With HSE, we obtain for HgZn4Te5 (R3m) (-1.5% uniaxial strain along [1-100]) a calculated band gap of 1.23 eV.
Calculations on cubic LiRh₂Ga (No. 225) with r²SCAN (remark: without LO-TO splitting) yield a highest Γ-point phonon frequency of 442 cm⁻¹.
Calculations on monoclinic TiPt₂Ge₃ (No. 6) with MS-PBEl (remark: doubtful: it includes the strain energy of another functional's geometry) yield a formation energy of -0.49 eV per atom.
With DD-r2SCANH, we obtain for trigonal InGa₂Al₃As₆ (No. 156) a calculated band gap of 1.51 eV.
Calculations on tetragonal beryllium sulfide (No. 136) (+0.5% strain applied along the [001] axis) with DFT-LDA yield a V/N of 14.6 Å3/atom.
With r²SCAN, we obtain for cubic Mo₃Cr (No. 223) a bulk modulus B of 272 GPa.
Calculations on orthorhombic ordered GaP₀.₂₅Sb₀.₇₅ (No. 38) with r²SCAN yield a formation energy of -0.25 eV per atom.
With r²SCAN, we obtain for TiSi2O6 (C2) (remark: doubtful: two programs disagree under PBEsol) a Voigt-Reuss-Hill Poisson ratio ν_VRH of 0.098.